Calculated properties

crystal  system  theory  remark  ⟨τph-def⁻¹⟩ at 2 THz (mass difference only) [ns⁻¹]  ⟨τph-def⁻¹⟩ at 3 THz (mass difference only) [ns⁻¹]  ⟨τph-def⁻¹⟩ at 4 THz (mass difference only) [ns⁻¹]  ⟨τph-def⁻¹⟩ at 6 THz (mass difference only) [ns⁻¹]  ⟨τph-def⁻¹⟩ at 8 THz (mass difference only) [ns⁻¹]  ⟨τph-def⁻¹⟩ at 12 THz (mass difference only) [ns⁻¹]
MgO  substitutional S impurity at the O site (S_O), neutral, 1e20 defects/cm³  r2SCAN + T-matrix and Boltzmann transport  this method missed its lab check  0.038  0.20  0.69  4.4  11  19